| compound | symmetry | method | remark | E<sub>form</sub> [eV atom⁻¹] |
|---|---|---|---|---|
| Ga<sub>5</sub>SbN<sub>4</sub>As<sub>2</sub> | P3m1, no. 156 | r2SCAN meta-GGA | - | -0.23 |
| Cd<sub>2</sub>SbTaAs<sub>4</sub> | Pmm2, no. 25 | DFT (PBEsol) | - | 0.13 |
| Mn<sub>2</sub>Au | I4/mmm, no. 139 | DFT (PBE) | not the ground state | 0.17 |
| ordered PbZr<sub>0.5</sub>Ti<sub>0.5</sub>O<sub>3</sub> | P4/mmm, no. 123 | MACE-MPA-0 (machine-learned potential) | - | -2.47 |